Computed values

r2SCAN+rVV10 gives adsorbed TiF₄ on bare Mo(110) (molecular adsorption, coverage 0.89 nm⁻²) a shortest bond length between an Ti atom of the adsorbate and an Mo atom of the surface of 2.65 angstrom, a shortest bond length between an F atom of the adsorbate and an Mo atom of the surface of 2.10 angstrom and a largest change in titanium-fluorine bond length on adsorption of 0.206 angstrom.